## interstitial C atom close to the interface between SiO₂ and 4H-SiC(1-100), depth 6.2 Å on the 4H-SiC side of interface 2, 1-C/2-Si bonded at q = +2, 4-fold Si bonded at q = -2
DFT-HSE06 results
remark: one site in one model; shallow levels aren't counted; the defect moves or rebonds away from this site; its depth differs with its charge
stable charge state at the VBM of 4H-SiC: 2 e
equilibrium charge state at EF = EC in 4H-SiC: -2 e